Computed values

crystal	symmetry	system	functional	result
Mg2Cd5Te7	R3m, No. 160	Cl-on-Te substitution (site 6 of 7), site fraction 1/21	r2SCAN meta-GGA	cell parameter a 4.625 Å; unit-cell edge length c 78.95 Å; doped-site bond distance d_avg, averaged over the 4 nearest neighbours 2.819 Å; atomic volume change ΔΩ/Ω0 -0.042 %
Rb2PdSe2	Immm, No. 71	neutral Se self-interstitial, 35-atom cell, μi = μi(pure element)	r2SCAN+D3(BJ)-ATM	defect formation enthalpy ΔHf 0.80 eV